First-principles data

[PBE+D3(BJ)] 3R-NbS₂ (No. 160), nanosheet, 2 layers: density of states N(E) averaged over approximately EF ± 0.2 eV = 0.850 states/eV per atom
[LDA (VWN)] L10 NiPt (No. 123), (110) surface plane, 5.8 Å film: density of states N(E) averaged over approximately EF ± 0.2 eV = 1.884 states/eV per atom, near-EF spin polarization = -40.19 %, largest single-site spin moment (m_max) = 0.825 μ_B
[DFT-PBE] TiSi (No. 65), (010) surface plane, 8.4 Å film: density of states N(E) averaged over approximately EF ± 0.2 eV = 0.898 states/eV per atom
[DFT-PBEsol] TiCd (No. 129), (100) surface plane, 8.6 Å film: density of states N(E) averaged over approximately EF ± 0.2 eV = 1.061 states/eV per atom